Crystal  System  Functional  Remark  Result
Zn at the Ta-terminated Cu(111)/B1-TaN(111) coincidence interface  one impurity atom per 0.72 nm², near-coincidence match of 13:9 surface cells, in-plane rotation 13.9°, misfit accommodated by straining TaN -2.3% and -2.3%  r2SCAN  not checked against measurements; an idealized interface, with no sites tried inside the TaN; the partner has distorted  segregation energy from a substitutional site in bulk Cu (negative if bound) (most stable site) -0.07 eV
Cu Σ5 (001) twist GB (fcc) with Y  A = 0.64 nm² per solute  RPBE  the same calculation in r2SCAN missed its lab check  segregation energy from a substitutional site in bulk Cu (negative if bound) (most stable site) -1.14 eV
Ar at the coincidence interface of Cu(111) with Ta-terminated trigonal Ta2N(0001)  substituting on the most compressed Cu site, one solute atom per 0.72 nm², matched at 13:9 surface cells, rotated by 13.9°, Ta2N strained by -1.2% and -1.2%  r2SCAN  not checked against measurements; an idealized interface, with no sites tried inside the Ta2N  segregation energy from a substitutional site in bulk Cu (negative if bound) 0.19 eV
Rh at the Cu/TiN coincidence phase boundary with (111) planes facing each other and N-terminated TiN  solute on the most compressed Cu site, one per 0.66 nm², 4:3 cell match, 30° rotation, TiN strain -2.4% and -2.4%  r2SCAN  not checked against measurements; an idealized interface, with no sites tried inside the TiN  segregation energy from a substitutional site in bulk Cu (negative if bound) 0.59 eV
fluorine at the coincidence-lattice interface of copper (111) with the oxygen-terminated (0001) face of α-quartz SiO₂  solute on an Cu site, 0.2 Å from the interface, 0.66 nm²/solute, 4:1 matched surface cells, rotated 0°, SiO₂ strained by 2.8%/2.8%  r2SCAN  not checked against measurements; an idealized interface, with no sites tried inside the SiO2; the solute relaxes over 1 Å off that site  segregation energy from a substitutional site in bulk Cu (negative if bound) -1.87 eV
Ca-doped Cu(111)/bcc Ta(110) coincidence interface  solute substituted into the most open Cu site, one per 0.78 nm², 14:10 surface cells matched, rotation angle 10.2°, Ta strains 3.1% and -2.7%  r2SCAN  not checked against measurements; an idealized interface, with no sites tried inside the Ta  segregation energy from a substitutional site in bulk Cu (negative if bound) 0.11 eV
Zr segregant at the Al-terminated Cu(111)/α-Al₂O₃(0001) coincidence interface  most stable interstitial site, solute density one per 0.72 nm², cells matched 13:4 at the surfaces, in-plane twist 13.9°, Al₂O₃ strains -4.2% and -4.2%  r2SCAN  not checked against measurements; an idealized interface, with no sites tried inside the Al2O3; the cell's two interfaces act on each other across the thin layer  segregation energy from a substitutional site in bulk Cu (negative if bound) -1.36 eV